Simulation summary

In7PAs6 [R3m] by SCAN+rVV10 (remark: doubtful: it includes the strain energy of another functional's geometry) => ΔEf -0.30 eV atom⁻¹
PdNiSi₂ [Cm, #8] by r2SCAN => ΔEf -0.26 eV atom⁻¹
ordered Ge₀.₅Sn₀.₅S₁.₅Se₀.₅ [Pm, #6] by LDA => ΔEf -0.41 eV atom⁻¹
TaNb2RuN4 [P3m1] by HSE06 (remark: doubtful: it includes the strain energy of another functional's geometry) => ΔEf -0.62 eV atom⁻¹
LuInTa₂O₈ [Cm, #8] by LDA (remark: doubtful: it includes the strain energy of another functional's geometry) => ΔEf -3.10 eV atom⁻¹
MnFeIn₂ [Fm3̄m, #225] by r2SCAN => ΔEf 0.19 eV atom⁻¹
CaZnF₅ [C2/c, #15] by r2SCAN => ΔEf -2.85 eV atom⁻¹
RuFeO₃ [Amm2, #38] by PBEsol (remark: not the ground state) => ΔEf -0.92 eV atom⁻¹
Ba₄P₂S [Cmce, #64] by MACE-MPA-0 (machine-learned potential) => ΔEf -1.13 eV atom⁻¹
HfPt₂S₆ [C2/m, #12] by PBEsol (remark: doubtful: it includes the strain energy of another functional's geometry) => ΔEf -0.84 eV atom⁻¹
K3AuSe2 [R-3c] by PBEsol => ΔEf -0.94 eV atom⁻¹
CsZnInBr5Cl [P1] by HSE06 => ΔEf -1.29 eV atom⁻¹
TiPtCu₂ [P4/mmm, #123] by PBEsol => ΔEf -0.29 eV atom⁻¹
Co4HfGa3 [Im-3m] by HSE06 (remark: doubtful) => ΔEf -0.23 eV atom⁻¹
ZrRh₂Li [P4/mmm, #123] by PBEsol => ΔEf -0.58 eV atom⁻¹
ordered HgS₀.₄Se₀.₄Te₀.₂ [R3m, #160] by vdW-DF-C09 => ΔEf -0.23 eV atom⁻¹